Computed values

crystal	symmetry	case	theory	remark	result
gallium arsenide (GaAs)	F$\bar{4}$3m	interstitial He at the (111) extrinsic stacking fault, 0 charge state, referenced to its preferred site in the bulk	PBEsol on rescaled r²SCAN geometries (VASP)	not checked against measurements	relative energy of the site coordinated by 4 Ga, 0.4 Å from the fault centre towards the anion-terminated face 0.010 eV; defect site energy at a distance of 3.2 Å from the central plane of the fault in the cation-face direction (coordination: 3 Ga, 3 As) -0.173 eV
Ge	Fd-3m	Tl on Ge's site at the intrinsic stacking fault on (111), charge -1, relative to its site in the bulk	PBEsol on rescaled r²SCAN geometries (VASP)	not checked against measurements	site energy ΔE in a hexagonal (ABA) stacking environment, 0.4 Å from the central plane of the planar defect -0.022 eV; site energy ΔE in a hexagonal (ABA) stacking environment, 2.9 Å from the central plane of the planar defect -0.023 eV
silicon carbide (SiC)	P6$_3$mc	helium interstitial (He_i) at a (0001) double Shockley SF (DSSF) with (6,2) stacking, charge state 0 in 4H, measured from its energetically preferred site in the bulk crystal, Zhdanov numbers listed towards the Si-terminated face	r²SCAN (VASP)	not checked against measurements	relative energy of the site coordinated by 4 Si, 0.3 Å from the fault centre towards the anion-terminated face 0.569 eV; relative energy of the site coordinated by 4 C, 0.3 Å from the fault centre towards the cation-terminated face 1.095 eV; relative energy of the site coordinated by 4 Si, 4.7 Å from the fault centre towards the cation-terminated face 0.576 eV; relative energy of the site coordinated by 4 Si, 14.8 Å from the fault centre towards the cation-terminated face 0.595 eV
silicon (Si)	Fd$\bar{3}$m	substitutional Zr on the Si site at the (111) extrinsic stacking fault, charge state 0, relative to its bulk site	PBEsol on rescaled r²SCAN geometries (VASP)	not checked against measurements; a lower structure may be missing	relative energy of the site with local cubic stacking at a distance of 1.2 Å from the middle of the fault -0.569 eV; site energy ΔE in a hexagonal (ABA) stacking environment, 2.0 Å from the central plane of the planar defect 0.338 eV
InP	F-43m	Si on In's site at the intrinsic stacking fault on (111), charge +1, relative to its site in the bulk on the polar fault's lower-energy side	HSE06 on r²SCAN geometries (VASP)	not checked against measurements; uncertain by about 0.005 eV from the potential step across the fault	segregation energy in a hexagonally stacked layer 0.4 Å from the fault centre towards the cation face 0.029 eV; relative energy of the site in a hexagonally stacked layer 3.0 Å from the fault centre towards the anion-terminated face 0.060 eV; E$_{seg}$ (cubic stacking, 3.9 Å from the fault midplane toward the cation face) -0.009 eV